First-principles data

- transition state of the gas-phase ligand exchange Ga(CH3)3 + Si(CH3)3(N(CH3)2) → Ga(N(CH3)2)(CH3)2 + Si(CH3)4, reaction path with spin multiplicity 1: ωB97X-D3(BJ) magnitude of ν_imag 222 cm-1, length of the additional Ga-Si bond between the two reactants 2.82 Å, Mayer bond order of the additional Ga–Si bond between the two reactants 0.13, Hirshfeld charge of the first reactant fragment 0.02 e
- transition state for the gas-phase protolysis reaction Al(CH₃)(NH₂)₂ + NH₃ → Al(NH₂)₃ + CH₄, reaction path with spin multiplicity 1: ωB97X-D3(BJ) magnitude of ν_imag 1481 cm-1, length of the additional Al-H bond between the two reactants 1.81 Å, Mayer bond order of the additional Al–H bond between the two reactants 0.17, Hirshfeld charge of the first reactant fragment -0.04 e
- transition state of the gas-phase ligand exchange Nb(N(CH3)2)5 + SiH2Cl2 → Nb(N(CH3)2)4Cl + SiH2ClN(CH3)2, reaction path with spin multiplicity 1: ωB97X-D3(BJ) magnitude of ν_imag 40 cm-1, Hirshfeld charge of the first reactant fragment 0.26 e
- Ga(OH)F(H₂O)-OGa(OH)₂(H₂O) (Ga₂O₃ cluster model) + HF + H₃O⁺ at TS1 of aqueous Ga-O bond cleavage, 3 further explicit waters, etchant at 1 mol/L, its parts already together, a path on which the metal first binds the new group; at this point: Ga-F forms: B3LYP-D4/C-PCM magnitude of the imaginary frequency ν‡ 50 cm-1
- transition state of the gas-phase protolysis Pt(CH3)3Cp + CH3CH2OH → Pt(CH3CH2O)(CH3)2Cp + CH4, reaction path with spin multiplicity 1: ωB97X-D3(BJ) magnitude of ν_imag 1315 cm-1, Hirshfeld charge of the first reactant fragment 0.19 e
- transition state of the gas-phase protolysis Rh(MeCp)(chd) + N2H4 → Rh(NH2NH)(chd) + MeCpH, singlet path; MeCpH: 1-methylcyclopentadiene, chd: 1,3-cyclohexadiene: ωB97X-D3(BJ) magnitude of ν_imag 559 cm-1, Hirshfeld charge of the first reactant fragment 0.12 e
- the transition state of the gas-phase ligand exchange NbI5 + SiCl4 → NbClI4 + SiCl3I, singlet path: ωB97X-D3(BJ) magnitude of ν_imag 59 cm-1, Hirshfeld charge of the first reactant fragment 0.15 e
- transition state for the gas-phase protolysis reaction Si(OCH₃)(OH)₃ + H₂O → Si(OH)₄ + CH₃OH, reaction path with spin multiplicity 1: ωB97X-D3(BJ) magnitude of ν_imag 860 cm-1, Hirshfeld charge of the first reactant fragment -0.02 e